Simulation summary

MnSe (space group P63mc) | SCAN+rVV10 (remark: not the ground state) | magnetic moment: 2.50 Bohr magnetons per atom
Mn2CoAl2B2 (space group Cmmm) | HSE12s (remark: doubtful: the run may have ended in a false, metastable or unconverged electronic or spin state) | magnetic moment: 0.46 Bohr magnetons per atom
BaUTe4 (space group C2/m) | r²SCAN (remark: doubtful) | magnetic moment: 0.37 Bohr magnetons per atom
CeRh2Ge2 (space group I4/mmm), (100) surface, film thickness 4.1 Å | EV93 (remark: doubtful) | magnetic moment: 0.11 Bohr magnetons per atom
CrIr2Rh (space group I4/mmm), (100) surface, 7.5 Å film | DFT-LDA | magnetic moment: 0.29 Bohr magnetons per atom
Mn3Ge (space group P63/mmc), (10-11) surface, 12.0 Å film | r²SCAN | magnetic moment: 2.79 Bohr magnetons per atom
Tl2MnSnCl6 (space group R-3) | PBEsol+SOC (remark: not the ground state) | magnetic moment: 0.50 Bohr magnetons per atom
Mn2Fe3 (space group C2/m) | GGA-PBEsol | magnetic moment: 0.38 Bohr magnetons per atom
Cr2Al3 (space group P4132), (001) surface, film thickness 12.9 Å | r²SCAN (remark: doubtful) | magnetic moment: 0.01 Bohr magnetons per atom
Co2PdNi4 (space group R-3m), (11-20) surface, film thickness 6.3 Å | r²SCAN | magnetic moment: 1.06 Bohr magnetons per atom
Rh2CoSn (space group I4/mmm), (100) surface, film thickness 4.0 Å | GGA-PBEsol | magnetic moment: 0.74 Bohr magnetons per atom
Fe7Ni3 (space group C2/m), (100) surface, film thickness 18.8 Å | HSE | magnetic moment: 2.28 Bohr magnetons per atom
double perovskite Ca2FeOsO6 (space group P21/c) | GGA-PBEsol (remark: doubtful) | magnetic moment: 0.20 Bohr magnetons per atom
SrCuCrAs2 (space group I-4m2), (100) surface, film thickness 6.0 Å | GGA-PBEsol | magnetic moment: 0.51 Bohr magnetons per atom
Fe3As (space group Pm-3m), (111) surface, film thickness 4.1 Å | GGA-PBEsol | magnetic moment: 1.61 Bohr magnetons per atom
Gd2BiO2 (space group I4/mmm) | HSE | magnetic moment: 2.80 Bohr magnetons per atom
Nb2Co3Cu (space group Ama2), (110) surface, film thickness 8.5 Å | HSE12s | magnetic moment: 0.99 Bohr magnetons per atom
Ni3Co (space group P63/mmc) | GGA-PBEsol | magnetic moment: 0.91 Bohr magnetons per atom; vs expt.: Co0.25Ni0.75 (alloy, Fm-3m): saturation moment per atom = 0.89 μB
MnFeRhSi (space group F-43m) | GGA-PBEsol | magnetic moment: 1.00 Bohr magnetons per atom
Pt4NiCu5, slab model of the (100) surface, slab thickness of about 13 Å, surface indexed in the ordered cell | MS-B86bl | magnetic moment: 0.16 Bohr magnetons per atom
Fe3Pt (space group P63/mmc), (10-10) surface, film thickness 11.2 Å | GGA-PBEsol | magnetic moment: 2.12 Bohr magnetons per atom
MnSb2 (space group Pa-3) | MS-PBEl | magnetic moment: 1.02 Bohr magnetons per atom
CrCu8 (space group I4/mmm), (110) surface, 10.8 Å film | GGA-PBEsol | magnetic moment: 0.42 Bohr magnetons per atom
PdCo2NiGe2 (space group P3m1), (11-20) surface, film thickness 6.0 Å | EV93 | magnetic moment: 0.36 Bohr magnetons per atom